Task: estimate the DFT-r2SCAN result for HfTiAl in P6₃/mmc, no. 194.
Answer: interband ε2 (0.5 eV) 20, interband ε2 (0.75 eV) 17, interband ε2 (1 eV) 27, interband ε2 (1.25 eV) 28, interband ε2 (1.5 eV) 28 and interband ε2 (2 eV) 21

Q: What does DFT-r2SCAN give for Rh5Ge2Si in Pbam?
A: The interband ε2 (3 eV) is 13 and the interband ε2 (5 eV) is 8.4.

Q: What does r²SCAN+rVV10 give for GaHf₂Te₄ in C2/m, no. 12?
A: The interband ε2 (3 eV) is 7.2 and the interband ε2 (5 eV) is 12.

Task: estimate the DFT-r2SCAN result for Hf₅ZnIn₄ in P4/mmm, no. 123.
Answer: interband ε2 (3 eV) 16 and interband ε2 (5 eV) 11

Task: estimate the DFT-r2SCAN result for Zr₄Mo₃ in P6/mmm, no. 191.
Answer: interband ε2 (3 eV) 21 and interband ε2 (5 eV) 8.3

Q: What does DFT-r2SCAN give for Cu₈AuAl₂ in C2/m, no. 12?
A: The interband ε2 (3 eV) is 9.9 and the interband ε2 (5 eV) is 6.0.

Task: estimate the DFT-r2SCAN result for MgPtZn in Imma, no. 74.
Answer: interband ε2 (0.5 eV) 52, interband ε2 (0.75 eV) 51, interband ε2 (1 eV) 33, interband ε2 (1.25 eV) 19, interband ε2 (1.5 eV) 13 and interband ε2 (2 eV) 10

Q: What does DFT-r2SCAN give for Ti4GaSnC2 in P-6m2?
A: The interband ε2 (0.5 eV) is 32, the interband ε2 (0.75 eV) is 34, the interband ε2 (1 eV) is 31, the interband ε2 (1.25 eV) is 26, the interband ε2 (1.5 eV) is 23 and the interband ε2 (2 eV) is 20.

Task: estimate the DFT-r2SCAN result for ScWFe4 in F-43m.
Answer: interband ε2 (0.5 eV) 46, interband ε2 (0.75 eV) 25, interband ε2 (1 eV) 30, interband ε2 (1.25 eV) 35, interband ε2 (1.5 eV) 44 and interband ε2 (2 eV) 35

Q: What does DFT-r2SCAN give for Ag₃ZnAl₂ in Pmmn, no. 59?
A: The interband ε2 (3 eV) is 14 and the interband ε2 (5 eV) is 3.3.

Q: What does DFT-r2SCAN give for Zr12InAl3 in P4/mmm?
A: The interband ε2 (3 eV) is 15 and the interband ε2 (5 eV) is 5.4.

Task: estimate the DFT-r2SCAN result for Nb₅Ru₆Ga in C2/m, no. 12.
Answer: interband ε2 (3 eV) 29 and interband ε2 (5 eV) 14

Task: estimate the DFT-r2SCAN result for MgIn5S8 in F-43m.
Answer: interband ε2 (3 eV) 0.86 and interband ε2 (5 eV) 8.0

Q: What does DFT-r2SCAN give for NbMnP in P6̄2m, no. 189?
A: The interband ε2 (3 eV) is 15 and the interband ε2 (5 eV) is 9.4.

Q: What does DFT-r2SCAN give for Hf₂CSb in R3̄m, no. 166?
A: The interband ε2 (3 eV) is 9.9 and the interband ε2 (5 eV) is 12.

Task: estimate the DFT-r2SCAN result for SrRuSi₃ in I4mm, no. 107.
Answer: interband ε2 (3 eV) 9.7 and interband ε2 (5 eV) 8.0

Task: estimate the DFT-r2SCAN result for La₂PdAl₃ in R3̄m, no. 166.
Answer: interband ε2 (0.5 eV) 43, interband ε2 (0.75 eV) 38, interband ε2 (1 eV) 47, interband ε2 (1.25 eV) 43, interband ε2 (1.5 eV) 33 and interband ε2 (2 eV) 23

Q: What does DFT-r2SCAN give for La₂Ag₂Sn in P4/mbm, no. 127?
A: The interband ε2 (3 eV) is 11 and the interband ε2 (5 eV) is 5.0.

Q: What does DFT-r2SCAN give for Sr₂IrCuGa₄ in Amm2, no. 38?
A: The interband ε2 (3 eV) is 9.7 and the interband ε2 (5 eV) is 5.5.

Q: What does DFT-r2SCAN give for CaRhZnSi₂ in I4̄m2, no. 119?
A: The interband ε2 (0.5 eV) is 54, the interband ε2 (0.75 eV) is 42, the interband ε2 (1 eV) is 33, the interband ε2 (1.25 eV) is 18, the interband ε2 (1.5 eV) is 13 and the interband ε2 (2 eV) is 7.6.

Q: What does DFT-r2SCAN give for HfPt5Sb in P4/mmm?
A: The interband ε2 (0.5 eV) is 70, the interband ε2 (0.75 eV) is 46, the interband ε2 (1 eV) is 29, the interband ε2 (1.25 eV) is 24, the interband ε2 (1.5 eV) is 26 and the interband ε2 (2 eV) is 29.

Q: What does DFT-r2SCAN give for EuBe13 in Fm-3c?
A: The interband ε2 (3 eV) is 12 and the interband ε2 (5 eV) is 10.

Task: estimate the DFT-r2SCAN result for La₂Pd₄ZnP₃ in P4̄m2, no. 115.
Answer: interband ε2 (3 eV) 11 and interband ε2 (5 eV) 7.3

Q: What does DFT-r2SCAN give for ordered Mg₂.₅Zn₂.₅Rh in C2/m, no. 12?
A: The interband ε2 (3 eV) is 12 and the interband ε2 (5 eV) is 4.7.

Task: estimate the DFT-r2SCAN result for Ta₂Nb₅Pt in I4/mmm, no. 139.
Answer: interband ε2 (0.5 eV) 94, interband ε2 (0.75 eV) 84, interband ε2 (1 eV) 69, interband ε2 (1.25 eV) 50, interband ε2 (1.5 eV) 39 and interband ε2 (2 eV) 28

Q: What does DFT-r2SCAN give for ordered ScTe₀.₅S₀.₅ in P6₃/mmc, no. 194?
A: The interband ε2 (0.5 eV) is 60, the interband ε2 (0.75 eV) is 41, the interband ε2 (1 eV) is 28, the interband ε2 (1.25 eV) is 15, the interband ε2 (1.5 eV) is 13 and the interband ε2 (2 eV) is 13.

Task: estimate the DFT-r2SCAN result for NdCo₂As₂ in I4/mmm, no. 139.
Answer: interband ε2 (3 eV) 10 and interband ε2 (5 eV) 11

Q: What does DFT-r2SCAN give for V₃Cr₂Mn in P4/mmm, no. 123?
A: The interband ε2 (3 eV) is 32 and the interband ε2 (5 eV) is 10.

Task: estimate the DFT-r2SCAN result for Pd₄CuSb₂ in P4/mmm, no. 123.
Answer: interband ε2 (0.5 eV) 65, interband ε2 (0.75 eV) 18, interband ε2 (1 eV) 8.3, interband ε2 (1.25 eV) 4.8, interband ε2 (1.5 eV) 3.5 and interband ε2 (2 eV) 5.7

Q: What does DFT-r2SCAN give for La₄Zn₂N in C2/m, no. 12?
A: The interband ε2 (0.5 eV) is 63, the interband ε2 (0.75 eV) is 47, the interband ε2 (1 eV) is 42, the interband ε2 (1.25 eV) is 32, the interband ε2 (1.5 eV) is 25 and the interband ε2 (2 eV) is 15.

Q: What does DFT-r2SCAN give for Zr₃Pt₂Ga₄ in C2/m, no. 12?
A: The interband ε2 (3 eV) is 16 and the interband ε2 (5 eV) is 12.

Task: estimate the DFT-r2SCAN result for Hf₃Ru₄Ge in Pmmm, no. 47.
Answer: interband ε2 (0.5 eV) 30, interband ε2 (0.75 eV) 27, interband ε2 (1 eV) 23, interband ε2 (1.25 eV) 24, interband ε2 (1.5 eV) 25 and interband ε2 (2 eV) 20